Computed values

Q: What does vdW-DF3-opt2 give for the (110) surface of HfIr2Zn (Fm-3m) (11.0 Å film) (remark: doubtful)?
A: The electronic density of states near the Fermi level (within about 0.2 eV) is 0.483 states/eV per atom.

Task: estimate the r²SCAN result for W substituting for Ta in Ta2Ni3Zn (P63/mmc) (1 in 12).
Answer: substitution energy 0.60 eV

Task: estimate the r²SCAN result for LiPoO₂Br (P2₁/m).
Answer: E_form -1.41 eV atom⁻¹

Task: estimate the rVV10 result for SnZnSSe (P3m1).
Answer: hole effective mass (harmonic mean over directions) 0.373 m₀, shear modulus (VRH average) 14.07 GPa, Hill Young's modulus E_H 36.27 GPa, elastic constant C11 78.65 GPa and elastic constant C12 28.07 GPa

Task: estimate the optPBE-vdW result for a neutral missing tungsten atom (15-fold site) in W₄V₉ (R3̄m) (52-atom cell, V-rich) (remark: doubtful: it includes the strain energy of another functional's geometry).
Answer: E_form 4.42 eV

Q: What does HSE06 give for a neutral S-on-Se antisite (site 2 of 2) in a sheet of Zr3S2Se4 (27-atom cell)?
A: The IP is 6.46 eV.

Task: estimate the SG4 result for the (001) surface of Mg4CuGa (C2/c) (9.5 Å film).
Answer: calculated E_g 0.00 eV

Q: What does r²SCAN give for L21 AlPd₂Sc?
A: The electronic density of states near the Fermi level (within about 0.2 eV) is 0.452 states/eV per atom and the Fermi-surface average of v_F is 6.748 10⁵ m/s.

Q: What does r2SCAN+D3(BJ)-ATM give for AlIn₄PAs₄ (I4̄m2)?
A: The electron effective mass is 0.05 m₀.

Q: What does HSE06 give for a neutral Sr vacancy in Sr2OsO6 (P-3) (27-atom cell, from the pure elements) (remark: doubtful: it includes the strain energy of another functional's geometry)?
A: The E_form is 6.77 eV.

Q: What does GGA-PBEsol give for a neutral missing aluminum atom in AlMn₄Hf (F4̄3m) (24-atom cell, from the pure elements)?
A: The E_form is 3.85 eV.

Q: What does r²SCAN give for Al₄CuAg₂ (R3m)?
A: The lattice constant a is 5.771 Å and the unit cell dimension c is 45.22 Å.

Q: What does HSE06 give for Ga₂AgPt₂ (P4/mbm)?
A: The electronic density of states near the Fermi level (within about 0.4 eV) is 0.175 states/eV per atom.

Q: What does HSE06 give for germanium replacing aluminum in AlIn₂Sb₃ (Cmc2₁) (1 in 4)?
A: The electronic density of states near the Fermi level (within about 0.4 eV) is 0.286 states/eV per atom.

Task: estimate the r²SCAN result for the (010) surface of Sr2Cu (Pnma) (8.6 Å film).
Answer: surface energy per unit area 0.56 J/m²

Q: What does vdW-DF2 give for silicon replacing molybdenum in 3R-molybdenum disulfide (R3m) (1 in 12)?
A: The cell spin magnetic moment is 1.917 Bohr magnetons and the largest local magnetic moment (spin contribution) is 0.243 Bohr magnetons.

Task: estimate the GGA-PBEsol result for a neutral Cr-on-Cu antisite in CuCrS2 (R3m) (28-atom cell).
Answer: cell spin magnetic moment 23.99 Bohr magnetons and largest local magnetic moment (spin contribution) 3.042 Bohr magnetons

Task: estimate the PET-OMat-S (machine-learned potential) result for Mo2Cr3C2 (C2/m).
Answer: mean atomic volume 10.5 A^3/atom

Task: estimate the r²SCAN result for Pb substituting for Ag (next to 8 Ag, 3 Mg and 1 Y) in MgYAg6 (C2/m) (4.17% Pb).
Answer: lattice constant a 9.388 Å, lattice parameter b 4.356 Å, unit cell dimension c 8.367 Å, avg. dopant–NN distance (12 neighbors) 3.070 Å and relative change in volume per atom 1.800 %

Q: What does HSE06 give for the Ga₂ZnPt₂(100) surface (P4/mbm) (10.4 Å film)?
A: The electronic density of states near the Fermi level (within about 0.2 eV) is 0.366 states/eV per atom.

Task: estimate the GGA-PBEsol result for L21 SnCo₂Mn.
Answer: total magnetic moment per atom 1.26 μB per atom
As measured, it has a saturation moment per atom of 1.27 μB.

Task: estimate the LAK result for a neutral missing calcium atom in Ru₂CaSrGe₂ (P4mm) (24-atom cell).
Answer: electronic density of states near the Fermi level (within about 0.4 eV) 0.461 states/eV per atom

Task: estimate the r²SCAN result for the L10 PtV(101) surface (6.6 Å film).
Answer: work function φ 5.03 eV

Q: What does HSE06 give for a neutral missing oxygen atom (next to 2 Al, 1 Cu and 1 In) in AlInCu₂O₄ (Pmma) (32-atom cell, from the pure elements) (remark: doubtful: it includes the strain energy of another functional's geometry)?
A: The E_form is 3.93 eV.

Q: What does HSE06 give for the (100) surface of Ta4Mo (I4/m) (7.3 Å film)?
A: The electronic density of states near the Fermi level (within about 0.2 eV) is 0.710 states/eV per atom.

Q: What does OFR2 give for Sn₃GeSi₂N₈ (R3m)?
A: The calculated width of the largest electronic gap close to E_F is 1.140 eV and the calculated gap between the highest occupied and lowest unoccupied levels is 1.140 eV.

Task: estimate the BLYP result for indium replacing germanium in La₂MgGeO₆ (R3̄) (1 in 4).
Answer: cell spin magnetic moment 0.999 Bohr magnetons and largest local magnetic moment (spin contribution) 0.061 Bohr magnetons

Task: estimate the r²SCAN result for hafnium replacing yttrium in InNiY (P31m) (1 in 9).
Answer: electronic density of states near the Fermi level (within about 0.4 eV) 0.658 states/eV per atom

Q: What does PBEsol+DMFT give for a neutral missing oxygen atom (3-fold site) in lithium cobalt phosphate (C2/c) (42-atom cell)?
A: The max. long-lived d moment (PM state) is 2.892 Bohr magnetons and the largest unscreened (instantaneous) d-shell local moment is 2.912 Bohr magnetons.

Q: What does r²SCAN give for BaPbZr2O6 (Fm-3m)?
A: The electron effective mass is 0.39 m₀.

Task: estimate the r²SCAN result for the IrRu₂Sc₃(110) surface (P4/mmm) (4.5 Å film).
Answer: electronic density of states near the Fermi level (within about 0.2 eV) 1.021 states/eV per atom

Task: estimate the r²SCAN result for Sn₄Cu₄PtNi₃Sc₄ (P4̄3m).
Answer: electronic density of states near the Fermi level (within about 0.4 eV) 0.369 states/eV per atom and ΔE_mix vs. F4̄3m ScPtCuSn and F4̄3m ScNiCuSn 3.140 meV atom⁻¹